{"compound": "clean AlN(000-1)-(2×2) with Al adatoms", "system": "reaction SiH4(g) → SiH3* + H* (dissociative adsorption; SiH3 goes to the Al adatom and H to the N rest atom) at an adatom and the nearest rest atom (bare Al and bare N), lateral cell area of 1.00 nm²", "method": "r2SCAN+rVV10", "transition-state interatomic distance of the Si–Al bond made in the reaction [angstrom]": 2.81, "transition-state interatomic distance of the H–N bond made in the reaction [angstrom]": 1.59, "transition-state interatomic distance of the Si–H bond broken in the reaction [angstrom]": 1.68, "lower bound on the imaginary vibrational wavenumber of the transition state [cm^-1]": 756}